Calculated properties

a single Ag adatom on Cu(100) under 3% of biaxial compression by GGA-PBEsol (remark: not checked against measurements) => hopping diffusion barrier in the easiest direction 0.396 eV
isolated Pb adatom on H-terminated Si(100)-(2×1) (one H per dimer atom) by r²SCAN+rVV10 (remark: this method missed its lab check on barriers; assumes that the spin changes freely along the path) => hopping diffusion barrier in the easiest direction 1.467 eV
single Ni adatom on the Pt(100) surface by RPBE (remark: the same calculation in r2SCAN+rVV10 missed its lab check on barriers) => hopping diffusion barrier in the easiest direction 0.902 eV, barrier for exchange with a surface atom 0.514 eV
individual cobalt atom adsorbed on the (111) surface of rhodium under an equibiaxial compressive strain of 1.5% by RPBE (remark: not checked against measurements) => hopping diffusion barrier in the easiest direction 0.141 eV